Computed values

## MgHgZnSe3 in P3m1, -1% biaxial strain in the (11-20) plane
PET-MAD-S 1.6 (machine-learned potential) results
remark: without LO-TO splitting
highest phonon wavenumber at q = 0 (without LO–TO splitting): 305 cm^-1